GGA-PBEsol run on LaCuBiAs [P4/nmm] finished: heat of formation = -0.75 eV/atom
r²SCAN run on tetragonal LiMg3 [P4/mmm] finished: heat of formation = -0.04 eV/atom
r²SCAN run on hexagonal Al6TbTh2 [P6/mmm] finished: heat of formation = -0.50 eV/atom
r²SCAN run on rhombohedral B4HfMg2 [R-3m] finished: heat of formation = -0.50 eV/atom
r2SCAN+rVV10 run on LiSb3O8 [Cmmm] finished: heat of formation = -1.70 eV/atom
optB86b-vdW run on KLiO [P4/nmm] finished: heat of formation = -1.57 eV/atom
r²SCAN run on orthorhombic O3Rb2Sn2 [Cmcm] finished: heat of formation = -1.57 eV/atom
r2SCAN+rVV10 run on tetragonal C2La3N2 [I4/mmm] finished: heat of formation = -0.88 eV/atom